Calculated properties

We ran LDA (VWN) on antiperovskite Mn3ZnN (space group Pm-3m) and found that its computed energy band gap is 0.00 eV.